Simulation summary

With phonons alone in r2SCAN, at 300 K, we obtain for NiSc₆N₄ (space group I4/mmm) a mean free path of electrons at 300 K in r2SCAN of 11.3 nm.

Calculations on Li2Rh3Si5 (space group Ibam) with a learned potential, on a structure that the potential relaxed and DFT didn't yield a volume by a learned potential, on a structure that it relaxed and DFT didn't of 14.77 Å³ per atom, a formation energy by a learned potential, on a structure that it relaxed and DFT didn't of -0.527 eV per atom and an energy above rivals by a learned potential, on a structure that it relaxed and DFT didn't of 70 meV per atom.

Calculations on RhIrS₃ (space group R3̄) (temperature: 600, bands: hse06, carriers: electrons, doping: 19) with perturbation theory (r2SCAN) yield an electronic permittivity, as AMSET was given it of 18.4.

With r2SCAN+rVV10, we obtain for the (101) surface of BeI2 (space group I41/acd) an ionization energy of 5.57 eV.

With Boltzmann equation in PET-OMat, on a structure that the potential relaxed and DFT didn't, we obtain for Mg₄NiO₅ (space group R3̄m) (temperature: 300) (remark: without scattering by spins) a lattice thermal conductivity along b at 300 K by the Boltzmann equation in a learned potential of 19.13 W/(m K) and a lattice thermal conductivity along c at 300 K by the Boltzmann equation in a learned potential of 12.69 W/(m K).

Calculations on PdSiSe (space group Pca2₁) (temperature: 900, bands: hse06, carriers: holes, doping: 19) with r2SCAN's bands fitted to HSE06's (with spin-orbit coupling) yield a band gap of the bands used, in HSE06 with spin-orbit coupling of 0.41 eV.

With linear response in r2SCAN, we obtain for Y₆Al₂BC (space group Fm3̄m) (spin-orbit: if heavy) an electron-phonon coupling λ of 0.59.

Calculations on palmierite-type Ba₃Nb₂O₈ with HSE06 hybrid DFT yield a calculated band gap of 6.14 eV.

Calculations on a fluorite-type AuGa₂(110) slab with r2SCAN meta-GGA yield a surface energy of 0.82 J/m².

As measured, Al2O3 (sapphire, R-3c) has a band gap of 9.0 eV (300 K). With HSE06 hybrid DFT, we obtain for Al₂O₃ (space group Cm) a calculated band gap of 5.62 eV.

Calculations on γ'-MoC (space group P63/mmc) with r2SCAN+rVV10 yield a bulk modulus of 354 GPa.

With r2SCAN meta-GGA, we obtain for orthorhombic ZnGeN2 (space group Pna21) (temperature: 300) a lattice thermal conductivity in its best direction at 300 K by the Boltzmann equation in r2SCAN of 66.61 W/(m K), a mean lattice thermal conductivity with one isotope of each element at 300 K by the Boltzmann equation in r2SCAN of 68.65 W/(m K), a share of the heat-carrying phonons' scattering that is by four-phonon collisions at 300 K by the Boltzmann equation in r2SCAN of 3.6 %, a free path beyond which half of the heat is carried at 300 K by the Boltzmann equation in r2SCAN of 468.8 nm, a lattice thermal conductivity along a at 300 K by the Boltzmann equation in r2SCAN of 60.24 W/(m K) and a lattice thermal conductivity along b at 300 K by the Boltzmann equation in r2SCAN of 64.00 W/(m K).

Calculations on Sr4PbO5 (space group I4) with HSE06 hybrid DFT yield a calculated least direct gap of 4.03 eV.

With DD-r2SCANH with spin-orbit coupling, we obtain for double perovskite Ba₂ScNbO₆ a calculated band gap of 4.94 eV.

With HSE06 hybrid DFT, we obtain for Mg14CdZnO16 (space group P4/mmm) a calculated band gap with spin-orbit coupling of 4.55 eV, a density of 4.18 g/cm³ and an energy above competing phases of 38 meV/atom.

Calculations on KVO3 (space group Pbcm) (temperature: 300) with r2SCAN+rVV10 yield a lattice thermal conductivity in its best direction at 300 K by the Boltzmann equation in r2SCAN of 2.14 W/(m K), a mean lattice thermal conductivity with one isotope of each element at 300 K by the Boltzmann equation in r2SCAN of 1.53 W/(m K), a share of the heat-carrying phonons' scattering that is by four-phonon collisions at 300 K by the Boltzmann equation in r2SCAN of 27.8 %, a free path beyond which half of the heat is carried at 300 K by the Boltzmann equation in r2SCAN of 2.7 nm, a lattice thermal conductivity along a at 300 K by the Boltzmann equation in r2SCAN of 0.92 W/(m K) and a lattice thermal conductivity along b at 300 K by the Boltzmann equation in r2SCAN of 1.46 W/(m K).